First-principles data

compound	theory	remark	result
largely disordered Os3Tl on HfO2	r2SCAN with HSE06 band edges	a learned potential made the glass; doubtful	hole Schottky barrier 3.602 eV
crystalline HfTaC2 on HfO2, interfacial oxygen 4.5 nm⁻²	r2SCAN with HSE06 band edges	a learned potential made the glass; doubtful	hole Schottky barrier 4.30 eV
Sc3Ir on HfO2	r2SCAN with HSE06 band edges	a learned potential made the glass; doubtful	hole Schottky barrier 4.486 eV
amorphous Nb2O5 on 4H-SiC	r2SCAN with hybrid band edges	a learned potential made the glass	hole tunneling barrier 2.312 eV
Hf3Mg on amorphous Al2O3	r2SCAN with HSE06 band edges	a learned potential made the glass; doubtful	hole Schottky barrier 4.759 eV
largely disordered Nb3Ba on amorphous ZrO2	r2SCAN with HSE06 band edges	a learned potential made the glass; doubtful	hole Schottky barrier 4.382 eV
Zr3La on SiO2	r2SCAN with HSE06 band edges	a learned potential made the glass; doubtful	hole Schottky barrier 5.939 eV
crystalline TaWN2 on amorphous HfSiO4 with 4.5 O/nm² between them	r2SCAN with HSE06 band edges	a learned potential made the glass; doubtful	hole Schottky barrier 3.75 eV
Sn0.9Mg0.1O1.9 gate dielectric on GaN	r2SCAN with hybrid band edges	a learned potential made the glass	hole tunneling barrier 1.122 eV
Ir2P(110) (Fm-3m) on a Bi2Sn2O7(110) (Fd-3m) substrate	r2SCAN+rVV10 with HSE06 band edges	this method failed a lab check: a barrier's change between two metals on one substrate	hole Schottky barrier 2.31 eV
Ti3Fe on amorphous ZrO2	r2SCAN with HSE06 band edges	a learned potential made the glass; doubtful	hole Schottky barrier 4.182 eV
largely disordered HfPt on ZrO2, interfacial oxygen 7 nm⁻²	r2SCAN with HSE06 band edges	a learned potential made the glass; doubtful	hole Schottky barrier 4.065 eV
Hf3Mg on amorphous HfO2	r2SCAN with HSE06 band edges	a learned potential made the glass; doubtful	hole Schottky barrier 4.481 eV
amorphous Y0.8Ti0.2O1.16N0.29 on GaN	r2SCAN with hybrid band edges	a learned potential made the glass	hole tunneling barrier -0.194 eV
Ba0.6In0.4O1.2 gate dielectric on 4H-SiC	r2SCAN with hybrid band edges	a learned potential made the glass	hole tunneling barrier 1.826 eV
Hf2La2O7 gate dielectric on GaN	r2SCAN with hybrid band edges	a learned potential made the glass	hole tunneling barrier 0.696 eV